Task: estimate the r2SCAN meta-GGA result for Gd-doped polar orthorhombic Hf$_{0.75}$Zr$_{0.25}$O$_2$ (Pca2₁) with Gd on 6.25% of cation sites and charge-compensating vacancies on 1.56% of O sites (zero stress, single Hf$_{23}$Zr$_7$Gd$_2$O$_{63}$ SQS, single domain, axis 1 ∥ long axis, axis 3 ∥ P (fluorite reference)) (remark: not checked against measurements).
Answer: piezoelectric charge coefficient (d33) -1.8 pm/V, piezoelectric charge coefficient (d31) -3.0 pm/V, piezoelectric charge coefficient (d32) -2.2 pm/V, piezoelectric charge coefficient (d15) -3.2 pm/V, piezoelectric charge coefficient (d24) 7.1 pm/V and d33,f piezo coefficient of a clamped thin film (c-axis direction) -3.42 pm/V